Simulation summary

DFT-PBEsol run on CoAg2Al2 in #160, Ni_{Co}, site fraction 1/7 finished: energy of substitution = -0.50 eV
DFT-r2SCAN run on IrCoGa2(1 1 0) surface in #123, slab thickness = 6.3 Å finished: WF = 4.76 eV
PET-MAD-S 1.6 (machine-learned potential) run on Sc4CSe3 in #65 finished: enthalpy of formation = -1.63 eV/atom
r2SCAN+rVV10 run on TiW8(1 1 0) surface in #139, slab thickness = 13.4 Å (remark: doubtful: it includes the strain energy of another functional's geometry) finished: surface energy σ = 3.79 J/m^2
DFT-r2SCAN run on MgMn5O8 in #119, Fe_{Mn} (site 1 of 2), site fraction 1/10 (remark: not the ground state) finished: unit-cell edge length a = 5.740 Å, lattice parameter c = 9.384 Å, mean dopant–neighbour distance over the 4 closest atoms = 1.987 Å, relative change in volume per atom = -0.645 %
DFT-PBEsol run on KLiBr2 in #63, Vac_{Br}⁰ (4-fold site), 32-atom simulation cell finished: total spin moment ms of the cell = 1 μB, largest local magnetic moment (spin contribution) = 0.024 μB
DFT-r2SCAN run on NiNbP2 in P63/mmc finished: mean density of states in a window of roughly ±0.4 eV centred on EF = 0.385 states/eV per atom
DFT-PBEsol run on RuPS in P21/c, (001) surface, 8.1 Å film finished: average nearest-neighbor distance = 2.200 Å, geometric slab thickness excluding atomic radii = 6.154 Å, separation of the closest pair of atoms = 2.163 Å
MS1 run on Ga3AlP4 in #24 finished: calculated largest gap near EF = 2.058 eV, calculated energy gap between occupied and unoccupied states = 2.058 eV
OFR2 run on B2 YbZn, Al_{Zn}, site fraction 1/16 (remark: doubtful) finished: mean density of states in a window of roughly ±0.4 eV centred on EF = 0.550 states/eV per atom
DFT-r2SCAN run on monoclinic tungstic oxide in #14, La_{W} (site 2 of 2), site fraction 1/8 (remark: doubtful) finished: total spin moment ms of the cell = 1 μB
MACE-MPA-0 (machine-learned potential) run on TaCu3Zn2 in #123, Cu_{Ta}⁰, 24-atom supercell, referenced to the pure elements finished: defect formation enthalpy ΔHf = 0.58 eV
DFT-HSE06 run on Mg2CdZnSe4(11-20) surface in #156, slab thickness = 6.3 Å finished: calculated band gap = 3.18 eV
DFT-r2SCAN run on InSbTe2 in P4/mmm, neutral Sb vacancy, 32-atom cell finished: average outward displacement of the defect's nearest neighbors = 0.053 Å, maximum displacement of a host atom from its unrelaxed position = 0.101 Å
DFT-HSE06 run on zeta-Cu10Sn3 in #176, Au_{Cu} (site 2 of 4), site fraction 1/20 finished: mean density of states in a window of roughly ±0.4 eV centred on EF = 0.184 states/eV per atom
TM run on La2Ag2SiSn in #156 finished: mean density of states in a window of roughly ±0.4 eV centred on EF = 0.287 states/eV per atom
vdW-DF3-opt1 run on 1T-titanium ditelluride in #164, Au_{Ti}, site fraction 1/9 finished: mean density of states in a window of roughly ±0.4 eV centred on EF = 0.553 states/eV per atom
DFT (LDA) run on Ag4CuIn in #156, Vac_{In}⁰, 24-atom simulation cell finished: mean density of states in a window of roughly ±0.4 eV centred on EF = 0.311 states/eV per atom
DFT-HSE06 run on Ag3PdAu2Sn8 in #6 finished: calculated band gap = 0.00 eV
DFT-HSE06 run on BaThP2O8 in #15, Vac_{P}⁰, 48-atom supercell, referenced to the pure elements finished: defect formation enthalpy ΔHf = 12.74 eV
DFT-HSE06 run on Sc4Al4SO11 in #1, middle pair finished: calculated largest gap near EF = 5.227 eV, calculated energy gap between occupied and unoccupied states = 5.227 eV, defect pairing energy (negative when pairing is favourable) = -0.725 eV
DFT-PBEsol run on Zr2Ti2As4TeSe3 in C2 finished: mean density of states in a window of roughly ±0.4 eV centred on EF = 0.215 states/eV per atom, excess enthalpy over a mechanical mixture of Imm2 ZrTiAs2Te2 and Imm2 ZrTiAs2Se2 = 14.31 meV/atom
DFT-r2SCAN run on CaMgTl2Al in #22 finished: volume = 25.5 Å³ per atom
DFT-PBEsol run on diyttrium carbide (Y2C), thin (11-20)-oriented layer, ca. 7 Å thick, outermost yttrium exchanged for lutetium finished: average nearest-neighbor distance = 2.252 Å, z_max − z_min of the atomic positions = 5.134 Å, distance from a substituted site to the nearest host atom in the film = 2.238 Å